Calculated properties

Task: estimate the binary-encounter-Bethe (BEB) theory on G0W0 levels//ωB97X-D3(BJ) result for gaseous RhCp(CO)(OH2) (name: aqua(carbonyl)(cyclopentadienyl)rhodium) (remark: not checked against measurements).
Answer: peak total electron-impact ionization cross section 26.1 Å² and electron energy at the peak of the ionization cross section 75 eV

Task: estimate the binary-encounter-Bethe (BEB) theory on Hartree-Fock orbitals with an ωB97M-V threshold result for gaseous SiF2(NH2) (name: amidodifluorosilicon) (remark: this method missed its lab check).
Answer: peak total electron-impact ionization cross section 6.65 Å²